Calculated properties

| compound | case | theory | remark | result |
|---|---|---|---|---|
| interstitial hydrogen close to the interface between HfO2 and GaN(0001) | a-HfO2/GaN(0001) (Ga face) interface 1, 1.0 Å into the a-HfO2, 1 O bonded at q = +1, 2 Hf bonded at q = -1 | DFT-HSE06 | one site in one model; one charge is only metastable; the H stays a proton, with its electrons on the stack's own atoms; this method missed its lab check | defect transition level above the valence band of GaN for charge 0 → +1, without lattice relaxation after the transition 2.61 eV; reorganisation energy released in charge state +1 after vertical charge transition from 0 1.22 eV; ΔQ (+1/0) 4.7 amu^½ Å |
| V_Ga near the interface of pseudomorphic Al0.25Ga0.75N on GaN(0001) | depth 3.6 Å in GaN, interface 1 = Ga-polar (0001) GaN meeting Al0.25Ga0.75N, 4 N nearest neighbours | DFT-HSE06 | one site in one model; a metastable level; a broken-symmetry spin state; this method missed its lab check | defect transition level above the valence band of GaN for charge +1 → 0, without lattice relaxation after the transition 1.07 eV; reorganisation energy released in charge state 0 after vertical charge transition from +1 0.35 eV; defect transition level above the valence band of GaN for charge 0 → +1, without lattice relaxation after the transition 0.29 eV; reorganisation energy released in charge state +1 after vertical charge transition from 0 0.43 eV; ΔQ (+1/0) 1.8 amu^½ Å |
| V_N near the Si3N4/GaN(1-100) interface | distance from interface 2 into GaN = 1.6 Å, 4 bonds to Ga | DFT-HSE06 | one site in one model; one charge is only metastable; a charge may be bound only by the small cell; this method missed its lab check; includes rebonding | defect transition level above the valence band of GaN for charge -3 → -2, without lattice relaxation after the transition 3.31 eV; reorganisation energy released in charge state -2 after vertical charge transition from -3 0.83 eV; ΔQ (-2/-3) 9.4 amu^½ Å |
| Ga vacancy near the SiO2/GaN(1-100) interface | distance from interface 2 into GaN = 4.3 Å, 4 bonds to N | DFT-HSE06 | one site in one model; this method missed its lab check | defect transition level above the valence band of GaN for charge -1 → -2, without lattice relaxation after the transition 2.53 eV; reorganisation energy released in charge state -2 after vertical charge transition from -1 0.66 eV; defect transition level above the valence band of GaN for charge -2 → -1, without lattice relaxation after the transition 1.30 eV; reorganisation energy released in charge state -1 after vertical charge transition from -2 0.57 eV; ΔQ (-1/-2) 1.9 amu^½ Å |
| near-interface V_N in a pseudomorphic Al0.5Ga0.5N/GaN(0001) heterostructure | interface 2: N-polar GaN(000-1) against Al0.5Ga0.5N, site 0.9 Å into GaN with 1 Al and 3 Ga neighbours | DFT-HSE06 | one site in one model; a metastable level; this method missed its lab check | defect transition level above the valence band of GaN for charge +2 → +1, without lattice relaxation after the transition 1.47 eV; reorganisation energy released in charge state +1 after vertical charge transition from +2 1.02 eV; defect transition level above the valence band of GaN for charge +1 → +2, without lattice relaxation after the transition -0.43 eV; reorganisation energy released in charge state +2 after vertical charge transition from +1 0.87 eV; ΔQ (+2/+1) 3.5 amu^½ Å |
| Ga vacancy near the Al2SiO5/GaN(0001) interface | depth 3.5 Å in GaN, interface 1 = Ga-polar (0001) GaN meeting Al2SiO5, 4 N nearest neighbours | DFT-HSE06 | one site in one model; the defect moves or rebonds away from this site; includes a wider rearrangement of the stack; not converged with the cell's size; an unsure charge correction; this method missed its lab check | defect transition level above the valence band of GaN for charge +4 → +3, without lattice relaxation after the transition 1.73 eV; reorganisation energy released in charge state +3 after vertical charge transition from +4 0.96 eV; defect transition level above the valence band of GaN for charge +3 → +4, without lattice relaxation after the transition -0.29 eV; reorganisation energy released in charge state +4 after vertical charge transition from +3 1.05 eV; ΔQ (+4/+3) 1.8 amu^½ Å |